Q: What does HSE06 ΔSCF on r2SCAN+rVV10 geometries give for a surface Si atom (bonded to H and 3 Si; 1.3 Å below the adsorbate-free surface's top heavy atom) beside reacted NF3 (split into FN (on Si) and 2 × F (on Si)) on H-terminated Si(100)-(2×1) (one H per dimer atom) (θ = 0.85 nm⁻²) (remark: other products may be lower)?
A: The Si 2p3/2 BE (vs. E_vac of the adsorbate-free surface, one-point calibration to experiment) is 103.71 eV and the Si 2p3/2 CLS relative to the substrate component is -0.20 eV.

Task: estimate the PBE0-D3(BJ)//ωB97X-D3(BJ) result for dissociative electron attachment to gas-phase SiHBrI yielding I⁻ and SiHBr (remark: not checked against measurements).
Answer: thermodynamic threshold (T = 0 K) -0.83 eV

Task: estimate the ωB97M-V//ωB97X-D3(BJ) result for dissociative electron attachment to gas-phase AlH3(CO) yielding H⁻ and AlH2(CO) (remark: not checked against measurements).
Answer: thermodynamic threshold (T = 0 K) 2.47 eV

Q: What does B3LYP-D4/C-PCM with no outer waters give for aqueous-phase [Al(C4H2O4)(H2O)4]+ (octahedral, singlet, ligand bound by 2 carboxyl O; ligand, in any protonation state: maleate)?
A: The Al-O(carboxy) bond length is 1.820 Å, the shortest Al–O_w bond distance is 1.942 Å and the longest Al–OH2 bond length is 1.952 Å.

Q: What does ωB97M-V//ωB97X-D3(BJ) give for the gas-phase dissociative ionization e⁻ + MoMeCl → MoCl + CH3⁺ + 2 e⁻ (remark: not checked against measurements)?
A: The thermodynamic threshold (T = 0 K) is 12.06 eV.

Q: What does r2SCAN on an unrelaxed geometry taken from a crystal give for gaseous Ni2(C5H5)2(CO)2 (from the crystal with space group P-1, 4 formula units per primitive cell, an ordered model of a disordered crystal)?
A: The energy of the S = 1 state relative to the S = 0 state is 116 kJ/mol, the energy of the S = 2 state relative to the S = 0 state is 352 kJ/mol and the energy of the S = 3 state relative to the S = 0 state is 658 kJ/mol.

Task: estimate the r2SCAN result for an In atom (bonded to 5 O at 2.09 to 2.23 Å) in amorphous InGaZnO4 quenched at 3 K/ps (melt-quench model no. 1, without defects) (remark: such values missed their lab check, which had only other elements; a learned potential made the glass).
Answer: ¹¹⁵In quadrupole coupling C_Q (eQV_zz/h) 372 MHz and electric-field-gradient (EFG) asymmetry η 0.19

Q: What does HSE06 give for the point defect N_O in wurtzite ZnO [P63mc] (charge +1, spin 1, about C1 symmetry, nucleus: O with 4 Zn at 1.96 to 1.99 Å, 3.15 Å from the atom with the most spin) (remark: this charge is never the stable one)?
A: The p-projected spin magnetization within the atom's PAW sphere is 0.035 electrons.